DFT results

The (100) facet of tetragonal ordered Cd₀.₆Zn₀.₄Te (I4̄m2) (8.9 Å film) was studied in r²SCAN+D3(BJ)-ATM (remark: doubtful: it includes the strain energy of another functional's geometry), where its surface energy equals 0.36 J/m². Within HSE, the (001) facet of orthorhombic barium metasilicate (12.4 Å film) is found to have a mean distance to the nearest neighbour of 1.818 Å, a distance between the film's outermost nuclei of 10.29 Å and a shortest distance between two atoms of 1.587 Å. trigonal Ba₃Fe₂O₉Ru (P3̄m1) was studied in SevenNet-0 (machine-learned potential), where its volume equals 13.5 Å³ per atom. tetragonal At₂Cl₂Cs₂Sn (I4/mmm) was studied in r²SCAN+D3(BJ)-ATM, where its formation energy equals -1.62 eV per atom.